Calculated properties

MgNNi [P4/mmm, no. 123] was studied in DFT (PBEsol), where its cell parameter a equals 3.104 Å, its c-axis lattice parameter equals 3.539 Å, its crystallographic density Dx equals 4.723 g/cm^3 and its average nearest-neighbor distance ⟨dNN⟩ equals 1.912 Å.

Within HSE06+D3, F3H3Mo [R3m, no. 160] (at a pressure of 8 GPa) is found to have a cell parameter a of 6.323 Å, a c-axis lattice parameter of 4.675 Å, a crystallographic density Dx of 4.799 g/cm^3, an average nearest-neighbor distance ⟨dNN⟩ of 1.758 Å, a minimum distance from F to its nearest neighbors of 2.057 Å and a distance from F to its farthest first-shell neighbor of 2.137 Å.

As4BeGe2Zn [I-42m, no. 121] was studied in DFT (r2SCAN), where its cell parameter a equals 5.540 Å, its c-axis lattice parameter equals 10.99 Å, its crystallographic density Dx equals 5.112 g/cm^3 and its average nearest-neighbor distance ⟨dNN⟩ equals 2.322 Å.

Within DFT (r2SCAN), TaTiAl10 [R-3] is found to have a cell parameter a of 4.988 Å, a c-axis lattice parameter of 26.60 Å, a crystallographic density Dx of 4.335 g/cm^3, an average nearest-neighbor distance ⟨dNN⟩ of 2.739 Å, a minimum distance from Ta to its nearest neighbors of 2.761 Å and a distance from Ta to its farthest first-shell neighbor of 2.881 Å.